SrLaGa8 in No. 12, (001) biaxial strain, ε = +0.5%
functional: r²SCAN
longest distance from Ga to its first shell of neighbours: 2.625 Å

MgGa2SnN4 in Pmm2, -3.6% uniaxial strain along [010]
functional: HSE06
longest distance from Ga to its first shell of neighbours: 2.031 Å
mean transverse strain: 0.903 %

Ga6AsP5 in C222, -0.8% uniaxial strain along [010]
functional: r²SCAN
longest distance from Ga to its first shell of neighbours: 2.424 Å
mean transverse strain: 0.238 %

Ga2GeO5 in No. 58, under 10 GPa
functional: r²SCAN
longest distance from Ga to its first shell of neighbours: 2.045 Å
change in volume: -6.270 %

Zn2In2GaGe in No. 1, (001) biaxial strain, ε = +1.6%
functional: r²SCAN
longest distance from Ga to its first shell of neighbours: 2.759 Å
strain normal to the (001) plane: -1.103 %

LaPtPd2Ga2 in No. 65, (010) biaxial strain, ε = -2.4%
functional: r²SCAN
longest distance from Ga to its first shell of neighbours: 2.569 Å
strain normal to the (010) plane: 2.094 %

AlGaS2Se in Cmc21
functional: HSE06+D3
longest distance from Ga to its first shell of neighbours: 2.369 Å

Co5Ga6 in No. 71, uniaxial [100] strain of +1%
functional: r²SCAN
longest distance from Ga to its first shell of neighbours: 2.962 Å
mean transverse strain: -0.251 %

AlGaO3 in No. 15, (001) biaxial strain, ε = -0.8%
functional: r²SCAN
longest distance from Ga to its first shell of neighbours: 1.876 Å
strain normal to the (001) plane: 0.616 %

LaZn2GaAl in No. 44, under 4 GPa
functional: r²SCAN
longest distance from Ga to its first shell of neighbours: 2.570 Å
change in volume: -4.431 %

AlGa3Te3Se in No. 8, (001) biaxial strain, ε = -0.5%
functional: HSE06+D3
longest distance from Ga to its first shell of neighbours: 2.641 Å
strain normal to the (001) plane: 0.332 %

ordered Al0.625Ga0.375N in No. 21, uniaxial [100] strain of +1.5%
functional: HSE06
longest distance from Ga to its first shell of neighbours: 2.101 Å
mean transverse strain: -0.260 %

Ga4Al3In3P4Sb6 in No. 8, under 3 GPa
functional: HSE06
longest distance from Ga to its first shell of neighbours: 2.592 Å
change in volume: -4.543 %

In5AlGa2PAs7 in No. 6, (100) biaxial strain, ε = -1.5%
functional: HSE06
longest distance from Ga to its first shell of neighbours: 2.487 Å
strain normal to the (100) plane: 0.987 %

Ta5Ga6 in No. 65, under 10 GPa
functional: r²SCAN
longest distance from Ga to its first shell of neighbours: 2.868 Å
change in volume: -5.162 %

Al2InGa5As7Sb in No. 6, uniaxial [001] strain of +0.5%
functional: r²SCAN
longest distance from Ga to its first shell of neighbours: 2.513 Å
mean transverse strain: -0.102 %